Computed values

Au6Zn5Ga [Cmmm, #65]
functional: DFT (r2SCAN)
Fermi-level DOS including spin-orbit effects: 0.24 per eV per atom

MnSbO4 [I41md, #109]
functional: r²SCAN+U
average Bader volume per Mn atom: 8.0 Å3
average Bader volume per Sb atom: 8.9 Å3
average Bader volume per O atom: 12.2 Å3